first intermediate in the aqueous oxidation of the Ga-P bond of Ga(OH)₂(H₂O)-PH₂ (a cluster model of GaP) by H₂O₂, 4 further explicit waters, etchant at 1 mol/L, multistep oxidation; at this point: with the bond whole and a new group other than water on the metal by ωB97M-V/SMD//B3LYP-D4 => bond order (Wiberg) of the Ga–P linkage to the departing fragment 0.95, q_IAO(central Ga) 1.09 e, q_IAO(leaving P) -0.21 e